DFT results

crystal; case; functional; remark; result
single Cl-for-O substitution in amorphous-phase InGaZnO4; at an O site originally bonded to Ga at 1.83 Å, In at 2.11 Å, In at 2.18 Å, In at 2.27 Å; HSE06 (relaxed in HSE06); "a learned potential made the glass; not checked against measurements; one site in one model; a lower form of another sort isn't counted"; "reaction energy of filling the O vacancy (negative if favourable) (from ½Cl2, charge 0 when empty and +1 when filled, Fermi level at the conduction band minimum) -0.68 eV; reaction energy of filling the O vacancy (negative if favourable) (from ½Cl2, charge +2 when empty and +1 when filled, Fermi level at the conduction band minimum) -1.36 eV"
amorphous gallium zinc oxide (1:1 Ga:Zn) with one O replaced by F; at an O site originally bonded to Ga at 1.84 Å, Ga at 1.89 Å, Zn at 1.91 Å; HISS; "a learned potential made the glass; not checked against measurements; one site in one model; includes a lasting rearrangement of the glass"; "reaction energy of filling the O vacancy (negative if favourable) (from ½F2, charge 0 when empty and +1 when filled, Fermi level at the conduction band minimum) -3.81 eV; reaction energy of filling the O vacancy (negative if favourable) (from ½F2, charge +2 when empty and +1 when filled, Fermi level at the conduction band minimum) -5.90 eV"
amorphous indium gallium oxide (3:1 In:Ga) with one O replaced by N; at an O site originally bonded to Ga at 1.95 Å, In at 2.14 Å, In at 2.26 Å, In at 2.45 Å; DFT-HSE06; "a learned potential made the glass; not checked against measurements, and a related check on crystals missed; one site in one model"; "reaction energy of filling the O vacancy (negative if favourable) (from ½N2, charge 0 when empty and -1 when filled, Fermi level at the conduction band minimum) 0.69 eV; reaction energy of filling the O vacancy (negative if favourable) (from ½N2, charge +2 when empty and -1 when filled, Fermi level at the conduction band minimum) 1.10 eV"
single F-for-O substitution in an amorphous oxide with cation composition In:Ga:Zn = 1:3:2; mean over sites; DFT-r2SCAN; "a learned potential made the glass; not checked against measurements"; "reaction energy of filling the O vacancy (negative if favourable) (from ½F2, charge 0 when empty and +1 when filled, Fermi level at the conduction band minimum) -4.33 eV; reaction energy of filling the O vacancy (negative if favourable) (from ½F2, charge +2 when empty and +1 when filled, Fermi level at the conduction band minimum) -4.51 eV"